Calculated properties

compound & symmetry & case & theory & remark & energy measured from that of the P3m1 ordering with an unlike-pair fraction of 30% [meV/atom] \\
\hline
trigonal ordered WS$_{0.75}$Se$_{1.25}$ & #156 & P3m1 chemical order, 25% hetero-pairs & HSEsol & doubtful: it includes the strain energy of another functional's geometry & 2.909 \\